{"compound": "the reactant complex of the gas-phase ligand exchange MoH2Cl2 + BH3 → MoH3Cl + BH2Cl", "system": "triplet", "method": "ωB97X-D3(BJ)", "Mo-Cl distance (bond that the reaction breaks) [Å]": 2.24, "Mo-Cl Mayer bond order (bond that the reaction breaks)": 1.10, "B-H distance (bond that the reaction breaks) [Å]": 1.28, "B-H Mayer bond order (bond that the reaction breaks)": 0.65, "Mo-H distance (bond that the reaction forms) [Å]": 1.91, "Mo-H Mayer bond order (bond that the reaction forms)": 0.30}
{"compound": "reaction intermediate for oxidation of the Si-Si bond in SiH2F-SiH3 (silicon cluster) by aqueous ClO⁻", "system": "3 further explicit waters, etchant at 1 mol/L, multistep oxidation; at this point: adduct", "method": "ωB97M-V/SMD//B3LYP-D4", "Si-Si Wiberg bond order (bond to the leaving group)": 0.92, "intrinsic atomic orbital charge on the central Si [e]": 0.90, "intrinsic atomic orbital charge on the leaving Si [e]": 0.32, "Si-O Wiberg bond order (new bond)": 0.44}
{"compound": "the reaction Ni(CH3)Cl* + H* → NiCl* + CH4* on Al-terminated NiAl(100)", "method": "RPBE//rev-vdW-DF2", "remark": "this method puts whole depositions too far uphill", "reaction energy (each species adsorbed separately) [eV]": 0.13}
{"compound": "titanium monosilicide", "space_group": "Pnma, No. 62", "system": "vacancy-mediated migration of Ag, Ti-site substitution plus Ti vacancy, b < c < a cell convention", "method": "PBEsol on r2SCAN geometries", "remark": "not checked against measurements", "solute-vacancy binding energy (positive if they attract) [eV]": 0.34}
{"compound": "Cl transport along the Σ7 symmetric tilt grain boundary of fcc Cu (boundary plane (321), tilt axis [-111])", "method": "DFT-PBEsol", "remark": "the same calculation in r2SCAN missed its lab check", "activation energy including any defect formation (along [-111]) [eV]": 1.07, "activation energy including any defect formation (along [1-45]) [eV]": 1.07}
{"compound": "hydroxylated monoclinic HfO2(-111), with 2.3 terminal OH and 2.3 bridging OH per nm²", "system": "Al atom (in AlClHO; bonded to O and Cl, and to 2 O of the surface) of the adsorbed product of the step O-AlMeCl* + H2O → O-AlCl(OH)* + CH4 (earlier: AlMe2Cl monomer binds at O-H and loses Me as CH4), coverage 0.76 per nm²", "method": "PBEsol ΔSCF on r2SCAN+rVV10 geometries", "remark": "its lab check passed, but had no case like this; its calibration, in a metal, may not carry over; the product may have lower forms", "core-level Al 2p3/2 binding energy (from the vacuum level of the adsorbate-free surface, calibrated to one measured line) [eV]": 79.37}
{"compound": "diamond-cubic Ge", "space_group": "Fd-3m", "system": "N on Ge's site next to interstitial O, at the measured lattice, charge 0, spin 1/2, about C1 symmetry, nucleus: Ge with 3 Ge at 2.45 Å, with the most spin", "method": "r2SCAN on HSE06 geometries", "net spin on the atom (in its Voronoi cell) [electrons]": 0.448}
{"compound": "tetragonal Hf0.5Zr0.5O2 in P42/nmc with Gd at 6.25% and Si at 3.12% of the cation sites and O vacancies at 1.56% of the O sites for charge neutrality", "system": "cell and ions relaxed to zero stress, single Zr15Hf14Gd2SiO63 SQS cell", "method": "DFT (LDA)", "remark": "the same calculation in r2SCAN+rVV10 missed its lab check", "mean static permittivity (at fixed strain)": 32.3, "lowest principal static permittivity (at fixed strain)": 22.3, "middle principal static permittivity (at fixed strain)": 37.0, "highest principal static permittivity (at fixed strain)": 37.6}
{"compound": "Sn(C2H5)Cl + Zn(C2H5)2 → Sn(C2H5)2 + Zn(C2H5)Cl (gas-phase ligand exchange)", "method": "collision-limit rate theory on ωB97M-V//ωB97X-D3(BJ)", "remark": "not checked against measurements; no saddle was found, and the real rate may be far lower", "log10 of an upper bound on the rate constant in cm³ molecule⁻¹ s⁻¹ (100 °C, high-pressure limit)": -10.2, "log10 of an upper bound on the rate constant in cm³ molecule⁻¹ s⁻¹ (200 °C, high-pressure limit)": -10.2, "log10 of an upper bound on the rate constant in cm³ molecule⁻¹ s⁻¹ (300 °C, high-pressure limit)": -10.2, "log10 of an upper bound on the rate constant in cm³ molecule⁻¹ s⁻¹ (400 °C, high-pressure limit)": -10.2}
{"compound": "N vacancy with 2 H atoms added near the interface between Si3N4 and Si(001)", "system": "2.1 Å from interface 1 on the amorphous Si3N4 side", "method": "DFT-r2SCAN", "remark": "one site in one model; one charge is only metastable; the passivant doesn't stay bonded at the defect; the defect moves or rebonds away from this site; the same calculation in HSE06 missed its lab check", "transition level above valence band of Si (+3/+2) [eV]": 1.03}
{"compound": "bcc Mo Σ5 (210)[001] symmetrical tilt grain boundary with Se impurity", "system": "A = 0.89 nm² per solute", "method": "DFT-PBEsol", "remark": "the same calculation in r2SCAN missed its lab check", "segregation energy from a substitutional site in bulk Mo (negative if bound) (most stable site) [eV]": -1.60}
{"compound": "Ni", "space_group": "Fm-3m", "system": "in shear on (001) along [110], other stresses relaxed", "method": "DFT-r2SCAN", "true shear stress (at 1.4% shear strain) [GPa]": 2.08, "true shear stress (at 3.5% shear strain) [GPa]": 5.11, "true shear stress (at 7% shear strain) [GPa]": 9.70, "true shear stress (at 10.5% shear strain) [GPa]": 13.5, "true shear stress (at 14% shear strain) [GPa]": 16.3}